SSeZr, freestanding sheet, both in-plane lattice constants changed by +2% / DFT-PBE (remark: doubtful) / electron affinity (EA): 5.11 eV